DFT results

| crystal | space group | case | method | result |
|---|---|---|---|---|
| Al5C3N | P63/mmc | - | full matrix elements in PBEsol, on HSE06's bands | electron mobility calculated with full electron–phonon matrix elements 280 cm2/V·s |
| Ag2S | Cmcm | - | full matrix elements in PBEsol, on HSE06's bands | electron mobility calculated with full electron–phonon matrix elements 110 cm2/V·s |
| HfN2Sr | P4/nmm, tetragonal | - | full matrix elements in PBEsol, on HSE06's bands | electron mobility calculated with full electron–phonon matrix elements 80 cm2/V·s |
| 1T-tin disulfide | - | - | full matrix elements in PBEsol, on HSE06's bands | electron mobility calculated with full electron–phonon matrix elements 53 cm2/V·s |
| LiNbO3-type ZnSnO3 | R3c | - | full matrix elements in PBEsol, on HSE06's bands | electron mobility calculated with full electron–phonon matrix elements 250 cm2/V·s |
| CuGa3P2Se2 | P-4m2, tetragonal | - | full matrix elements in PBEsol, on HSE06's bands | electron mobility calculated with full electron–phonon matrix elements 1800 cm2/V·s |
| GaInTe3 | Cc, monoclinic | - | full matrix elements in PBEsol, on HSE06's bands | electron mobility calculated with full electron–phonon matrix elements 190 cm2/V·s; hole mobility calculated with full matrix elements 160 cm2/V·s |
| chalcopyrite zinc silicon arsenide | - | - | full matrix elements in PBEsol, on HSE06's bands | electron mobility calculated with full electron–phonon matrix elements 470 cm2/V·s |
| Na2NbO4Rb | I-42m, tetragonal | - | full matrix elements in PBEsol, on HSE06's bands | electron mobility calculated with full electron–phonon matrix elements 21 cm2/V·s |
| OPTbZn | P4/nmm, tetragonal | - | full matrix elements in PBEsol, on HSE06's bands | electron mobility calculated with full electron–phonon matrix elements 73 cm2/V·s |
| spinel CdSc2Se4 | - | - | full matrix elements in PBEsol, on HSE06's bands | electron mobility calculated with full electron–phonon matrix elements 260 cm2/V·s |
| Cd3BeS4 | I-42m | - | full matrix elements in PBEsol, on HSE06's bands | electron mobility calculated with full electron–phonon matrix elements 320 cm2/V·s; hole mobility calculated with full matrix elements 36 cm2/V·s |
| aluminum antimonide | - | - | full matrix elements in PBEsol, on HSE06's bands | electron mobility calculated with full electron–phonon matrix elements 360 cm2/V·s |
| AgCl4Rb | C2/c, monoclinic | - | full matrix elements in PBEsol, on HSE06's bands | electron mobility calculated with full electron–phonon matrix elements 0.2 cm2/V·s |
| zinc telluride | - | - | full matrix elements in PBEsol, on HSE06's bands | electron mobility calculated with full electron–phonon matrix elements 1300 cm2/V·s; hole mobility calculated with full matrix elements 150 cm2/V·s |
| CdSc2S4 | Fd-3m | - | full matrix elements in PBEsol, on HSE06's bands | electron mobility calculated with full electron–phonon matrix elements 180 cm2/V·s |
| CdI2-type germanium diiodide | - | carriers: electrons | full matrix elements in PBEsol, on HSE06's bands | electron mobility calculated with full electron–phonon matrix elements 74 cm2/V·s |
| AgAlCdHgS4 | I-4, tetragonal | carriers: electrons | full matrix elements in PBEsol, on HSE06's bands | electron mobility calculated with full electron–phonon matrix elements 280 cm2/V·s |
| Cd2SeS | P3m1 | - | full matrix elements in PBEsol, on HSE06's bands | electron mobility calculated with full electron–phonon matrix elements 600 cm2/V·s; hole mobility calculated with full matrix elements 51 cm2/V·s |
| BaBi2O6 | P-31m, trigonal | - | full matrix elements in PBEsol, on HSE06's bands | electron mobility calculated with full electron–phonon matrix elements 50 cm2/V·s |
| AgCd2InS4 | I-42m, tetragonal | - | full matrix elements in PBEsol, on HSE06's bands | electron mobility calculated with full electron–phonon matrix elements 530 cm2/V·s |
| aluminum arsenide | - | - | full matrix elements in PBEsol, on HSE06's bands | electron mobility calculated with full electron–phonon matrix elements 500 cm2/V·s |
| calcite-type GaBO3 | R-3c | carriers: electrons | full matrix elements in PBEsol, on HSE06's bands | electron mobility calculated with full electron–phonon matrix elements 62 cm2/V·s |
| Ga2MgN4Si | I-42m, tetragonal | - | full matrix elements in PBEsol, on HSE06's bands | electron mobility calculated with full electron–phonon matrix elements 680 cm2/V·s |
| Cd2S4Si | I-42m, tetragonal | - | full matrix elements in PBEsol, on HSE06's bands | electron mobility calculated with full electron–phonon matrix elements 160 cm2/V·s; hole mobility calculated with full matrix elements 24 cm2/V·s |
| delafossite CuAlO2 | R-3m | - | full matrix elements in PBEsol, on HSE06's bands | electron mobility calculated with full electron–phonon matrix elements 150 cm2/V·s |
| Na3SbO4 | P2/c | - | full matrix elements in PBEsol, on HSE06's bands | electron mobility calculated with full electron–phonon matrix elements 62 cm2/V·s |
| SrCu2O2 | I41/amd | carriers: both | full matrix elements in PBEsol, on HSE06's bands | electron mobility calculated with full electron–phonon matrix elements 110 cm2/V·s |
| InN2Sc | P-4m2, tetragonal | - | full matrix elements in PBEsol, on HSE06's bands | electron mobility calculated with full electron–phonon matrix elements 740 cm2/V·s |